compound; space group; system; theory; remark; result
Y3Pd12In; P4/mmm; neutral yttrium vacancy (site 1 of 2), 32-atom simulation cell; r2SCAN meta-GGA; -; "mean outward displacement of first-shell atoms from the defect site -0.085 Å; maximum host-atom displacement Δr_max 0.155 Å"
Mn3FeAl2B4; Cm; -; SevenNet-l3i5 (machine-learned potential); -; "vt (polycrystal) 4.318 km/s; ΘD (elastic) 687.7 K"
Co7Cu3; Amm2; -; r2SCAN meta-GGA; -; magnetic moment per atom 1.3 μ_B/atom
YAuCuSi2(100); I-4m2; 8.1 Å slab; HSE06 hybrid DFT; -; vacuum work function 4.1 eV
Au3Al2; Pnma; -; PET-OMat-S (machine-learned potential); -; compression modulus 97 GPa
PdNb2S6; C2/m; 2D sheet, number of layers: 1; r2SCAN+D3(BJ); -; electronic density of states near the Fermi level (within about 0.2 eV) 0.142 states/eV per atom
Ru2CoNi(11-20); P-6m2; 5.2 Å slab; HSE06 hybrid DFT; doubtful; vacuum work function 4.4 eV
CsZnInCl6; P312; neutral fluorine at an interstitial site, 27-atom supercell, elemental reference states; DFT-LDA; doubtful: it includes the strain energy of another functional's geometry; formation energy E_f -1.2 eV
KNa7O4; Imm2; -; DFT (PBEsol); -; V/N 18 Å^3/atom
hexagonal perovskite Ba5Nb4O15; -; substitutional indium on the niobium site (3-fold site), 1/4 substitution; AM05; -; "M_tot per cell 2 μ_B; largest local magnetic moment (spin contribution) 0.609 μ_B"
Sr2Rh3Sn; R-3m; substitutional bismuth on the tin site, 1/4 substitution; PET-OMat-S (machine-learned potential); -; ΔE_sub 0.6 eV
FeNi4; C2/m; (100) surface, 10.7 Å film; DFT (PBEsol); -; E_surf 2.7 J/m²